Within HSE06, the (1 1 0) surface of CsAlSe$_{2}$ (Ama2, orthorhombic) (8.3 Å slab) is found to have a surface energy γ of 0.41 J/m².
Within MS1, a Co-for-Ni substitution in Sc$_{5}$Ni$_{2}$Sn (Fmmm, orthorhombic) (sublattice concentration 1/8) (remark: doubtful: it includes the strain energy of another functional's geometry) is found to have a substitution energy of 0.46 eV.
The (1 0 1) surface of Sr$_{5}$AgZn$_{4}$ (P4/mmm, tetragonal) (11.2 Å slab) was studied in HSE06, where its calculated band gap equals 0.00 eV.
TiTaC$_{2}$ (R$\bar{3}$m, rhombohedral) was studied in SCAN+rVV10, where its near-Fermi-level density of states (DOS, window half-width ≈ 0.4 eV) equals 0.259 states/eV per atom.